DFT results

Calculations on GaYN₂ in P4̄m2 with r²SCAN+rVV10 yield a hole effective mass m_h* harmonically averaged over directions of 1.438 m_0.